[HSE06-D3(BJ)//r²SCAN+rVV10 with a ωB97M-V cluster correction] amorphous SiO2 with 4.1 F per nm², etch step (*O)2SiF2 + HF(g) + HF(g) → (*O)SiF3 + *OH + HF(g) (HF breaking the Si-O back bond, with a second HF as the proton's relay; once the site has reacted with 1 HF), at the Si that starts bonded to F at 1.56, F at 1.57, O at 1.60 and O at 1.60 Å, whose 1.60 Å bond breaks, 1.45 nm² cell (remark: r2SCAN+rVV10 missed its lab check on barriers; a higher saddle may lie on the way; one patch of a glass that a learned potential made; one site of one small amorphous model; the surface is metastable, as it has a lower form): reaction barrier measured from the adsorbed initial state = 0.98 eV, E(TS) − E(separated reactants) = 0.24 eV, reverse activation energy relative to the adsorbed products = 1.23 eV